Task: estimate the DFT (r2SCAN) result for F solute at the Σ9 (114)[1-10] STGB in bcc Mo (boundary loaded with 1.19 solute atoms per nm²) (remark: this method missed its lab check).
Answer: impurity segregation energy at its preferred segregation site, relative to its preferred site in bulk molybdenum (negative if bound) -2.78 eV